First-principles data

## AgPb2NpS5 (Cmc21)
r²SCAN+rVV10 results
zz component of the Ag electric-field-gradient tensor in its principal axis system: -8.69 ×10²¹ V/m²
quadrupole asymmetry parameter for silver: 0.72